DFT results

[DFT-r2SCAN] amorphous In-Ga-O with In:Ga = 2:1, O atom (neighbours Ga at 1.89 Å (which has 4 O), Ga at 1.95 Å (5 O), In at 2.11 Å (6 O)), no defects, quench #8 (remark: not checked against measurements; a learned potential made the glass): initial-state O 1s core-level binding energy shift relative to the O average in the defect-free film = 0.27 eV
[PBEsol ΔSCF on HSE06 geometries] a-HfO₂/a-In₃GaZn₂O₈ stack, O atom (bonded to 3 Hf at 2.06 to 2.18 Å; 2.5 Å from the defect's centre; 0.8 Å into the amorphous HfO2 from the interface) at N on O's site with added H (charge 0; 0.9 Å into the amorphous In3GaZn2O8 from the interface) in a stack (remark: atoms' shifts narrowly missed their lab check; one small model of the interface): E_B − ⟨E_B⟩ for O 1s (average taken inside the amorphous HfO₂ without the defect) = 0.06 eV, O 1s binding energy shift due to initial-state effects, relative to the line averaged over the interior of the amorphous HfO₂ before the defect is introduced = 0.15 eV, O 1s binding energy shift arising from final-state effects, relative to the average line inside the amorphous HfO₂ in the absence of the defect = -0.09 eV